Computed values

formula  space group  system  method  remark  result
CaBi₂S₄  R3̄m  2D slab, 1 ML  HSE06+D3  -  conduction band minimum below the vacuum level 4.67 eV
Fe5CoNi4  P4/mmm  (110) surface, 7.0 Å film  r²SCAN+rVV10  doubtful: it includes the strain energy of another functional's geometry  surface energy per unit area 2.87 J m⁻²
artroeite (H₂PbAlO₂F₃)  -  (010)-oriented surface, film 11.6 angstroms in thickness  BEEF-vdW  doubtful: it includes the strain energy of another functional's geometry  surface energy per unit area 0.47 J m⁻²
Sc₃Pd₂(100)  P4/mbm  film 10.9 angstroms in thickness  HSE12  doubtful: it includes the strain energy of another functional's geometry  surface energy per unit area 1.46 J m⁻²
2H-MoSe₂  -  Ge atom occupying a Mo lattice site, 1 in every 8 substituted  LDA  doubtful  total spin magnetic moment of the cell 0.327 μB; maximum site-projected spin moment 0.070 μB
SnZnTe2  Pmmn  -  LDA+SOC  doubtful  electronic DOS in a window of about ±0.4 eV centered on the Fermi energy 0.151 states/eV per atom
Mn2SnS4  Cmmm  P substituting for S (5-fold site), 1 in 16  r2SCAN  -  calculated width of the largest electronic gap close to EF 0.394 eV; calculated energy gap between occupied and unoccupied states 0.000 eV
Nb5Ir4Pd  P4/mmm  (110) surface, 4.0 Å film  PBEsol  -  surface energy per unit area 2.79 J m⁻²